Computed values

MACE-MPA-0 (machine-learned potential) predicts that LuLaO3 (P3m1) (+1.2% biaxial strain in the (0001) plane) has a minimum optical phonon frequency ω_min at the Γ point (imaginary modes negative) of 80.66 1/cm.
PBEsol gives Cd2Ca (I4/mmm) a minimum optical phonon frequency ω_min at the Γ point (imaginary modes negative) of 100.8 1/cm.
PBE gives Cr4ZrSi2 (P42/mnm) a magnetic moment of 0.0 μB per atom.
PBE predicts that TaTiC2 (P-6m2) has a ρ_calc of 8.269 g/cm^3, an average nearest-neighbour interatomic distance of 2.119 Å, a cell parameter a of 3.670 Å, a c-axis lattice parameter of 4.354 Å and a mean distance between the titanium site and the 5 closest atoms of 2.142 Å.
PBEsol gives GaAl2PAs2 (Cm) (remark: doubtful) an electron band mass of 0.33 m_0.
PBEsol gives Ag5Ca (P6/mmm) a formation energy from the elements of -0.2 eV/atom.
PBE predicts that CaPbPt3O8 (R3m) has a formation energy from the elements of -1.0 eV/atom.
PBEsol predicts that In6P3As2Sb (P-4m2) has a cell parameter a of 4.284 Å, a c-axis lattice parameter of 18.16 Å, a ρ_calc of 5.249 g/cm^3, an average nearest-neighbour interatomic distance of 2.599 Å, a minimum distance from In to its nearest neighbors of 2.573 Å and a first-shell In bond distance (max.) of 2.765 Å.
PBEsol gives Ba3Mn2O8 (R-3m) a largest atomic spin magnetic moment of 1.573 Bohr magnetons.
HSE03 gives Ga2InAs3 (I-4m2) a computed minimum direct band gap of 0.758 eV.
r2SCAN gives ScCu3Al2O6 (C2/m) an electron band mass of 0.70 m_0.
PBEsol gives CuIr (P-6m2) (-2.25% uniaxial strain along [1-100]) an atomic volume of 13 Å3/atom.
PBEsol predicts that BiBa2ScO6 (P4/mmm) (P4/mmm order with 33% unlike pairs) has an atomic volume of 15 Å3/atom.
PW91 predicts that Zr3Si5Ge8 (Pmm2) has a formation energy from the elements of 0.2 eV/atom.
PBE0 gives V2ZnO6 (C2) (+2.25% biaxial strain in the (001) plane) (remark: doubtful: it includes the strain energy of another functional's geometry) a total energy per atom referenced to zero strain of 0.482 meV atom⁻¹.
LDA (VWN) predicts that SnSeTe (P3m1) (on the lattice of PtSeTe) has a N(E) within ~0.2 eV of EF of 0.401 states/eV per atom and an avg. Fermi velocity vF of 9.707 10⁵ m/s.
PBE0 predicts that PbZnO2 (P4/nmm) (+3% biaxial strain in the (001) plane, other dimensions held) has a computed minimum direct band gap of 2.532 eV.
PBE gives SrSi2Ge (P4/mmm) (at 0.5 GPa) an atomic volume of 21 Å3/atom.
PBEsol predicts that TaLiO3 (R-3c) (-1% uniaxial strain along [0001]) has a mean transverse strain ε_trans of 0.292 %.
LDA gives ordered As2S1.5Te1.5 (R3m) a formation energy from the elements of -0.2 eV/atom.
As measured, CaF2 (Fm-3m) has a band gap of 12.5 eV. GW (G₀W₀@PBE) gives CaF2 (Fm-3m) a computed bandgap energy of 10.6 eV.
PET-MAD-S 1.6 (machine-learned potential) gives Cd2CaPSb (P3m1) an elastic stiffness constant C44 of 24.27 GPa.
PET-OMat-S (machine-learned potential) predicts that In3Au2Pd (R3m) has an elastic stiffness constant C11 of 69.49 GPa, an elastic stiffness constant C12 of 69.97 GPa, an elastic stiffness constant C13 of 63.07 GPa, an elastic stiffness constant C33 of 69.28 GPa and an elastic stiffness constant C44 of -7.42 GPa.
PET-MAD-S 1.6 (machine-learned potential) predicts that Hf2SeSCl4 (P4/mmm) has a formation energy from the elements of -1.7 eV/atom.